Calculated properties

[harmonic transition-state theory on r2SCAN+rVV10//rev-vdW-DF2] CCHCHCHCC* dissociation to CHCHCHC* + C2* on RuAl(100)-Al (remark: the same calculation in rev-vdW-DF2 missed its lab check on barriers): decadic logarithm of the forward rate coefficient in s⁻¹ at 200 °C = 5.2, decadic logarithm of the forward rate coefficient in s⁻¹ at 300 °C = 6.7, decadic logarithm of the forward rate coefficient in s⁻¹ at 400 °C = 7.8, lg(k_rev/s⁻¹) at 300 °C, site-normalised, unit coverages = 9.9
[harmonic transition-state theory on rev-vdW-DF2] the reaction CH3C(O)CCCH2* → CH3CCCCH2* + O* on Ru/Si-terminated CsCl-type RuSi(110) (remark: this method missed its lab check on barriers): decadic logarithm of the forward rate coefficient in s⁻¹ at 200 °C = 1.4, decadic logarithm of the forward rate coefficient in s⁻¹ at 300 °C = 3.5, decadic logarithm of the forward rate coefficient in s⁻¹ at 400 °C = 4.9, lg(k_rev/s⁻¹) at 300 °C, site-normalised, unit coverages = 7.3
[harmonic transition-state theory on rev-vdW-DF2] Langmuir–Hinshelwood step MoO2Br2* + Si* → MoO2Br* + SiBr* on the (110) surface of Mo precovered with 10.7 Si per nm², in-plane cell area 1.12 nm² (remark: this method missed its lab check on clean surfaces' barriers; an adsorbed state may be short-lived; the surface itself rearranges; only an estimate, as no saddle converged; may be too fast, as any rise to the separated fragments isn't counted): log10 of the forward rate coefficient in s⁻¹ per surface site at 200 °C, for unit coverages of the reactants = 8.0, log10 of the forward rate coefficient in s⁻¹ per surface site at 300 °C, for unit coverages of the reactants = 8.7, log10 of the forward rate coefficient in s⁻¹ per surface site at 400 °C, for unit coverages of the reactants = 9.1
[harmonic transition-state theory on RPBE//rev-vdW-DF2] reaction Ru(tmm)(CO)3* → Ru(CO)3* + tmm* on Ru(0001) precovered with 10.1 H per nm², 1.59 nm² cell, tmm: trimethylenemethane (remark: an adsorbed state may be short-lived; the search may have missed a lower arrangement of the layer; DFT didn't follow the whole path; may be too fast, as any rise to the separated fragments isn't counted): decadic logarithm of the forward rate coefficient in s⁻¹ at 200 °C = 6.1, decadic logarithm of the forward rate coefficient in s⁻¹ at 300 °C = 7.3, decadic logarithm of the forward rate coefficient in s⁻¹ at 400 °C = 8.1
[harmonic transition-state theory on rev-vdW-DF2] the reaction Al(C2H5)* → Al* + C2H5* on Al/Sc-terminated Al3Sc(111) (remark: this method missed its lab check on barriers): decadic logarithm of the forward rate coefficient in s⁻¹ at 200 °C = 1.5, decadic logarithm of the forward rate coefficient in s⁻¹ at 300 °C = 3.5, decadic logarithm of the forward rate coefficient in s⁻¹ at 400 °C = 4.9, lg(k_rev/s⁻¹) at 300 °C, site-normalised, unit coverages = 6.1
[harmonic transition-state theory on RPBE//rev-vdW-DF2] Al–I bond scission in AlI* to give Al* and I* on Al-terminated Al3Ti(110): decadic logarithm of the forward rate coefficient in s⁻¹ at 200 °C = 6.4, decadic logarithm of the forward rate coefficient in s⁻¹ at 300 °C = 7.5, decadic logarithm of the forward rate coefficient in s⁻¹ at 400 °C = 8.2, lg(k_rev/s⁻¹) at 300 °C, site-normalised, unit coverages = 9.0, log10 of the reactive sticking coefficient at 300 °C = 0.0
[harmonic transition-state theory on RPBE//rev-vdW-DF2] reaction Ti(C6H6)* → Ti(cyclo[CCHCHCHCHCH])* + H* on Si-terminated C49-TiSi2(021) (axes a < c < b): decadic logarithm of the forward rate coefficient in s⁻¹ at 200 °C = -8.4, decadic logarithm of the forward rate coefficient in s⁻¹ at 300 °C = -4.7, decadic logarithm of the forward rate coefficient in s⁻¹ at 400 °C = -2.1, lg(k_rev/s⁻¹) at 300 °C, site-normalised, unit coverages = -0.6
[harmonic transition-state theory on r2SCAN+rVV10//rev-vdW-DF2] Al(C2H5)Cl_ad → Al(C2H5)_ad + Cl_ad on Al-terminated γ-TiAl (110) (remark: the same calculation in rev-vdW-DF2 missed its lab check on barriers; the slab's lower magnetic state isn't used): decadic logarithm of the forward rate coefficient in s⁻¹ at 200 °C = 10.3, decadic logarithm of the forward rate coefficient in s⁻¹ at 300 °C = 10.7, decadic logarithm of the forward rate coefficient in s⁻¹ at 400 °C = 11.0, lg(k_rev/s⁻¹) at 300 °C, site-normalised, unit coverages = 11.9
[harmonic transition-state theory on rev-vdW-DF2] the reaction ZnF* → Zn* + F* on W(110) (remark: this method missed its lab check on barriers): decadic logarithm of the forward rate coefficient in s⁻¹ at 200 °C = 12.1, decadic logarithm of the forward rate coefficient in s⁻¹ at 300 °C = 12.2, decadic logarithm of the forward rate coefficient in s⁻¹ at 400 °C = 12.2, lg(k_rev/s⁻¹) at 300 °C, site-normalised, unit coverages = 9.9
[harmonic transition-state theory on RPBE//rev-vdW-DF2] CH2NH* → CH2N* + H* on the Mo/N-terminated β-Mo2N(001) surface: decadic logarithm of the forward rate coefficient in s⁻¹ at 200 °C = 1.4, decadic logarithm of the forward rate coefficient in s⁻¹ at 300 °C = 3.6, decadic logarithm of the forward rate coefficient in s⁻¹ at 400 °C = 5.1, lg(k_rev/s⁻¹) at 300 °C, site-normalised, unit coverages = 1.8, log10 of the reactive sticking coefficient at 300 °C = -1.4
[harmonic transition-state theory on rev-vdW-DF2] CH3C(C)CH* dissociation to CH3CC* + CH* on Mo5Si3(110)-Si (remark: this method missed its lab check on barriers): decadic logarithm of the forward rate coefficient in s⁻¹ at 200 °C = 4.9, decadic logarithm of the forward rate coefficient in s⁻¹ at 300 °C = 6.3, decadic logarithm of the forward rate coefficient in s⁻¹ at 400 °C = 7.3, lg(k_rev/s⁻¹) at 300 °C, site-normalised, unit coverages = 4.5
[harmonic transition-state theory on r2SCAN+rVV10//rev-vdW-DF2] loss of one H atom from adsorbed CH2C(O)CHC(C)O to the Rh(211) surface, leaving CHC(O)CHC(C)O* and H* (remark: the same calculation in rev-vdW-DF2 missed its lab check on barriers; the slab's lower magnetic state isn't used): decadic logarithm of the forward rate coefficient in s⁻¹ at 200 °C = 5.4, decadic logarithm of the forward rate coefficient in s⁻¹ at 300 °C = 6.7, decadic logarithm of the forward rate coefficient in s⁻¹ at 400 °C = 7.7, lg(k_rev/s⁻¹) at 300 °C, site-normalised, unit coverages = 6.3